Formula	Symmetry	Theory	Result
TlTmIn2Cl6	R-3	r2SCAN+rVV10 shifted to the HSE06 gap	refractive index at 589 nm (E ⊥ c) 2.03; c-axis refractive index at 589 nm 2.07
AuSc4TeSe2	P2/m	r²SCAN	Bader volume averaged over Au sites 33.5 Å³; Bader volume averaged over Sc sites 11.7 Å³; Bader volume averaged over Te sites 35.7 Å³; Bader volume averaged over Se sites 30.1 Å³